Q: What does hybrid DFT (HSE06) give for Ge substituting for Sb in BaRh2Sb (space group R-3m) (1 in 8)?
A: The density of states within about 0.4 eV of the Fermi energy is 0.267 states/eV per atom.

Q: What does r2SCAN+D3(BJ) give for a S-for-Se substitution (site 2 of 3) in Pd3NiSe8 (space group C2/m) (1 in 24)?
A: The density of states within about 0.4 eV of the Fermi energy is 0.384 states/eV per atom.

Q: What does DFT (PBEsol) give for Sr3Mg3Sn2O (space group P1)?
A: The density of states within about 0.4 eV of the Fermi energy is 0.293 states/eV per atom, the Voigt–Reuss–Hill shear modulus is 22.76 GPa, the Young's modulus E in the Hill approximation is 56.51 GPa, the maximum zone-centre vibrational frequency of the computational cell is 419.2 cm-1, the mixing energy relative to Sr6Sn2O and Mg6Sn2O in the P-3m1 structure is -29.18 meV per atom and the Poisson's ratio ν_H in the Hill approximation is 0.241.

Q: What does HLE17 give for a neutral Zn-on-Al antisite in ZnAl (space group P4/nmm) (32-atom cell) (remark: doubtful)?
A: The density of states within about 0.4 eV of the Fermi energy is 0.357 states/eV per atom.